Ac₂P₃N₇ in C2/c
functional: r²SCAN
mean electron effective mass: 1.00 electron masses

PtYF₇ in P2₁/c
functional: r²SCAN
mean electron effective mass: 6.50 electron masses

Zn₂SiF₈ in C2/m
functional: r²SCAN
mean electron effective mass: 0.53 electron masses

GaCr3HfSe8 in R3m
functional: r²SCAN
mean electron effective mass: 0.32 electron masses

AlScAg₂O₄ in P3̄m1
functional: r²SCAN
mean electron effective mass: 0.53 electron masses

Tl2BiFeO6 in C2/c
functional: r2SCAN+U
mean electron effective mass: 2.30 electron masses

CeCaTl₂S₄ in P2/m
functional: r2SCAN+rVV10
mean electron effective mass: 18.00 electron masses

NaB₃SeO₇ in P2₁/c
functional: r²SCAN
mean electron effective mass: 11.00 electron masses

ScTaNbO6 in P42nm
functional: r²SCAN
mean electron effective mass: 2.20 electron masses

TmRbS₂ in R3̄m
functional: r2SCAN+rVV10
mean electron effective mass: 0.52 electron masses

ReCs₃O₅ in Cmcm
functional: r²SCAN
mean electron effective mass: 2.30 electron masses

BiRb₅O₄F₂ in Amm2
functional: r2SCAN+rVV10
mean electron effective mass: 0.92 electron masses

Pm₂CeTl₃S₆ in C2/m
functional: r2SCAN+rVV10
mean electron effective mass: 6.00 electron masses

PmPrO₂S in P3m1
functional: r²SCAN
mean electron effective mass: 0.67 electron masses

TaCrScO₆ in P4₂nm
functional: r2SCAN+U
mean electron effective mass: 5.50 electron masses

NbCoCa₂O₆ in P2₁/c
functional: r2SCAN+U
mean electron effective mass: 0.79 electron masses